{"formula": "monoclinic ordered Sc₂Se₁.₅S₀.₅Te", "sg": "C2", "case": "(010)-plane biaxial strain: +2%", "xc": "PBEsol", "lowest ω_opt(Γ) (< 0 if imaginary) [cm^-1]": 29.69}
{"formula": "cubic NiAlGe", "sg": "F4̄3m", "case": "under 16 GPa", "xc": "HSE06", "lowest ω_opt(Γ) (< 0 if imaginary) [cm^-1]": 256.4}